According to r2SCAN with HSE06 band edges, Ni on Ga's site in Ga3AlP4 in P-43m (an ordered alloy) (remark: this method missed its lab check) has a highest stable charge of 0.00 e and a lowest stable charge of -2 e.
According to DD-RSH-CAM, Fe on Al's site in Al8SbAs7 in F-43m (an ordered alloy, on the 16e site with 3 As + 1 Sb neighbours at a mean 2.49 Å) (remark: a further charge may be stable; this method missed its lab check) has a highest stable charge of 0.00 e and a lowest stable charge of -1 e.